Computed values

[RPBE] Cd3SSe2 in Imm2 (remark: doubtful: it includes the strain energy of another functional's geometry): formation energy = -0.6 eV/atom
[r²SCAN] LaYH2O4 in Pm, #6, periodic 1/1 multilayer: formation energy = -2.9 eV/atom
[r2SCAN+D3(BJ)-ATM] LaScNb2O8 in Cm, #8 (remark: doubtful: it includes the strain energy of another functional's geometry): formation energy = -3.3 eV/atom
[r2SCAN+D3(BJ)] Al3Ga3P2As2Sb2 in Pm, #6, periodic 1/1 multilayer (remark: doubtful: it includes the strain energy of another functional's geometry): formation energy = -0.4 eV/atom
[r²SCAN] NbMoS4 in Cm (remark: doubtful: it includes the strain energy of another functional's geometry): formation energy = -1.1 eV/atom
[PBEsol] MnCdPI in P3m1, #156 (remark: doubtful: it includes the strain energy of another functional's geometry): formation energy = -0.1 eV/atom
[PBEsol] anti-Ruddlesden-Popper Ca4P2O: formation energy = -1.7 eV/atom
[PBEsol] Sc2AlGaN4 in P3m1, 1 + 1 superlattice: formation energy = -1.3 eV/atom